Computed values

According to hybrid DFT (HSE06), wurtzite AlN with Sc on 20.8% of the cation sites (stress-free, one quasi-random Al38Sc10N48 cell) has a static dielectric tensor component ε_11 = ε_22 at constant strain (3 ∥ c) of 8.71 and an ε_zz (static, z ∥ c) at constant strain of 11.26.